Simulation summary

| Formula | Method | Shortest interfacial C–Ru bond, adsorbate C to surface Ru [Å] | Shortest interfacial H–Ru bond, adsorbate H to surface Ru [Å] | Longest carbon-hydrogen bond length in the adsorbate [Å] | r_max(C–C), adsorbate-internal bonds [Å] |
|---|---|---|---|---|---|
| CH3CCH/Ru(10-15) | rev-vdW-DF2 | 2.12 | 1.88 | 1.19 | 1.51 |